TaSi3C2Ge2 (P3m1)
functional: PET-MAD-S 1.6 (machine-learned potential)
volume per atom: 16.0 Å^3/atom